Calculated properties

With r2SCAN+rVV10, we obtain for the ligand transfer F* + BCl3 → Cl* + BFCl2, which hands Cl to the added Zr atom (originally bonded to 6 F) on β-ZrF4(100) with one added ZrF4 unit (1.54 nm² cell) a product-state length of the new Cl-Zr bond of 2.35 Å.